crystal	space group	functional	volume per atom [A^3/atom]
La3Se6Y	P3m1, no. 156	hybrid DFT (HSE06)	29.3
SeSr3Te2	P-3m1, no. 164	DFT (r2SCAN)	35.4
CaLa3Mg2	P4/mmm, no. 123	DFT (PBEsol)	32.4
CsI3K2	P-3m1, no. 164	WC	46.9